First-principles data

formula  symmetry  case  functional  remark  result
Hf2Si  I4/mcm  Hf-rich by 0.2 at.%  r²SCAN + dilute-defect thermodynamics  this method missed its lab check on diffusion in compounds  effective activation energy at 300 °C of diffusion by the Hf vacancy, formation plus migration (along c) 7.13 eV; effective activation energy at 300 °C of diffusion by the Si vacancy, formation plus migration (along c) 2.08 eV; effective activation energy at 300 °C of diffusion by the Hf antisite-vacancy pair, formation plus migration (along c) 2.57 eV; effective activation energy at 300 °C of diffusion by the Si antisite-vacancy pair, formation plus migration (along c) 12.52 eV; effective activation energy at 300 °C of diffusion by the divacancy, formation plus migration (along c) 5.98 eV; effective activation energy at 300 °C of diffusion by the Si interstitial, formation plus migration (along c) 7.46 eV
HfSi  Pnma  0.2 at.% excess Hf  r²SCAN + dilute-defect thermodynamics  this method missed its lab check on diffusion in compounds; a lower path may exist  effective activation energy at 300 °C of diffusion by the Hf vacancy, formation plus migration (along c) 8.40 eV; effective activation energy at 300 °C of diffusion by the Si antisite-vacancy pair, formation plus migration (along c) 14.67 eV; effective activation energy at 300 °C of diffusion by the divacancy, formation plus migration (along c) 6.10 eV; effective activation energy at 300 °C of diffusion by the Hf interstitial, formation plus migration (along c) 7.74 eV
HfSi2  Cmcm  Si-rich by 0.2 at.%  PBEsol + dilute-defect thermodynamics  the same calculation in r2SCAN missed its lab check on diffusion in compounds; a lower path may exist  effective activation energy at 300 °C of diffusion by the Hf vacancy, formation plus migration (along a) 5.72 eV; effective activation energy at 300 °C of diffusion by the Si antisite-vacancy pair, formation plus migration (along a) 4.02 eV; effective activation energy at 300 °C of diffusion by the divacancy, formation plus migration (along a) 3.83 eV; effective activation energy at 300 °C of diffusion by the Hf interstitial, formation plus migration (along a) 8.14 eV